Calculated properties

r2SCAN ΔSCF on r2SCAN+rVV10 geometries predicts that a surface O atom (bonded to 3 Zr, and to Si of the adsorbate; 0.9 Å below the adsorbate-free surface's top heavy atom) beside intact adsorbed SiH2I2 on hydroxylated monoclinic ZrO2(-111) surface (4.5 bridging OH/nm²) (at a coverage of 0.75/nm²) (remark: its lab check passed, but had no case like this; at best metastable, as a reacted form is lower; a bond of the surface opens) has an O 1s binding energy (referenced to the vacuum level of the adsorbate-free surface, calibrated to one measured line) of 535.12 eV, an O 1s relative binding energy (substrate line set to zero) of 0.46 eV, an initial-state O 1s chemical shift referenced to the substrate signal of 0.25 eV and an O 1s core-level shift from the substrate line (final-state part only) of 0.21 eV.

PBE0-D3(BJ)/SMD//B3LYP-D4 gives the Ge–Si bond oxidation reaction between Ge(OH)3-SiH3 (cluster representation of SiGe) and the aqueous H2O2/HF system (multi-step oxidation pathway, 3 extra explicit waters, 1 mol L⁻¹ pre-associated etchant) (remark: this method missed its lab check) a reactant-complex free energy at 25 °C, referenced to the free reactants of 8.4 kJ mol⁻¹, a Gibbs free energy of the first transition state (Si-F bond formation and 2 H transfers) relative to the separated reactants at 25 °C of 44.1 kJ mol⁻¹, an IM1 Gibbs energy minus the sum of the isolated reactant Gibbs energies (bond unbroken, T = 25 °C) of 11.4 kJ mol⁻¹, a ΔG of IM2 relative to isolated reactants at 25 °C (bond broken, vacated site empty) of 17.0 kJ mol⁻¹, a Gibbs free energy of INT3 relative to separated reactants (bond broken, nothing in its place, 25 °C) of -12.2 kJ mol⁻¹ and a Gibbs energy of the fourth transition state relative to the separated reactants (Ge-O forms, O-O breaks and 2 H transfers, 25 °C) of 56.1 kJ/mol.

r2SCAN+rVV10 predicts that 1T-PtS2 monolayer, free-standing, with one top-side S point vacancy and one V atom (remark: this method missed its lab check; a lower state that displaces an atom of the sheet isn't counted) has an E_ads at the most favorable site, referenced to the isolated atom, positive for binding of 4.76 eV and an adsorption energy at the most stable site relative to bulk V, negative if more stable than the bulk of 0.15 eV.

HSE06 at r2SCAN's lattice gives an oxygen-on-carbon substitution neighboring a phosphorus-on-silicon substitution in 3C-SiC (space group F-43m, #216) (3C polytype, charge +1, C3v symmetry) an average distance between the defect O atom and 3 neighboring Si atoms of 1.809 Å and an average distance between the defect P atom and 3 neighboring C atoms of 1.843 Å.

PBEsol on HSE06 geometries predicts that a tungsten-on-aluminum substitution in AlN (charge +1, spin 1, about C3v symmetry, nucleus: W with 5 N at 1.97 to 2.72 Å, part of the defect and with the most spin) (remark: transition-metal guests' couplings missed their lab check; the orbital term is left out, and may be large; the isotropic part lacks core polarization) has an axial part b of the tungsten-183 hyperfine interaction (A∥ = a_iso + 2b) of 10.7 MHz.

r²SCAN predicts that a Ga atom (bonded to 4 O; to 5 O without the defect; 2.42 Å from the defect) at an O vacancy holding one H (charge +1; as H on metal; the missing O was bonded to 1 In and 2 Ga; nearest metals Ga at 1.7 Å, In at 2.2 Å, Ga at 2.4 Å, In at 3.2 Å and Ga at 3.6 Å) in a-InGaO (In:Ga = 1:2) (remark: such values missed their lab check; a learned potential made the glass) has a ⁷¹Ga quadrupole coupling C_Q (eQV_zz/h) of 18.6 MHz and an electric field gradient asymmetry parameter of 0.28.

r²SCAN predicts that a Zn atom (bonded to 4 O; to 3 O without the defect; 2.95 Å from the defect) at an O vacancy holding one H (charge +1; as H on metal; the missing O was bonded to 2 Ga and 1 Zn; nearest metals Ga at 1.8 Å, Ga at 2.7 Å, Zn at 3.0 Å, Zn at 3.5 Å and Ga at 3.6 Å) in a-GaZnO (Ga:Zn = 1:1) (remark: such values missed their lab check; a learned potential made the glass) has a ⁶⁷Zn quadrupole coupling constant (C_Q) of -27.9 MHz and an electric field gradient asymmetry parameter of 0.16.

G0W0@ωB97X-D3(BJ)//ωB97X-D3(BJ) predicts that gaseous ReO2(OH) (name: hydroxodioxorhenium) (remark: not checked against measurements) has an EB of occupied level 1 (numbered from the HOMO, degenerate levels grouped) of 9.4 eV, an EB of occupied level 2 (numbered from the HOMO, degenerate levels grouped) of 12.2 eV, an EB of occupied level 3 (numbered from the HOMO, degenerate levels grouped) of 12.9 eV, an EB of occupied level 4 (numbered from the HOMO, degenerate levels grouped) of 13.0 eV, an EB of occupied level 5 (numbered from the HOMO, degenerate levels grouped) of 14.1 eV and an EB of occupied level 6 (numbered from the HOMO, degenerate levels grouped) of 14.3 eV.

r2SCAN+rVV10 gives NH2 adsorbed on α-cristobalite SiO2(101) with 4.9 NH2 per nm² (intact molecule, surface coverage 0.61 nm^-2) (remark: the surface is metastable, as it has a lower form) a Q_Bader(adsorbate), net of -0.01 e, an adsorption-induced change in vacuum level, ΔE_vac of 0.29 eV and an adsorbate spin magnetic moment from Hirshfeld partitioning (absolute value) of 0.97 μ_B.

HSE06 gives Zn-on-Al substitutional defect near the amorphous Al2O3/amorphous InGaZnO4 heterointerface (layer: amorphous Al2O3, distance from interface 2: 0.4 Å, bonded atoms: 4 O) (remark: one site in one model; a metastable level; involves a charge at which the stack's own anions bond to each other; not converged with the cell's size; this method missed its lab check; includes rebonding) a mass-weighted structural difference between the equilibrium geometries in charge states +1 and 0 of 3.6 amu^½ Å.

HSE06 predicts that B on C's site with added H near the SiO2/4H-SiC(11-20) interface (2.2 Å deep in the 4H-SiC, measured from interface 1) (remark: one site in one model; this method missed its lab check) has an isotropic Si-29 hyperfine coupling constant of the atom with the largest spin density, charge state -1 of -485.9 MHz.

detailed balance with unit sticking on RPBE//rev-vdW-DF2 gives HfF4 on the Hf/N-terminated (100) surface of HfN (remark: the same calculation in rev-vdW-DF2 missed its lab check on binding energies) a log10 of the thermal desorption rate constant k_des in s⁻¹ at 200 °C of -4.0, a log10 of the thermal desorption rate constant k_des in s⁻¹ at 300 °C of -0.4 and a log10 of the thermal desorption rate constant k_des in s⁻¹ at 400 °C of 2.2.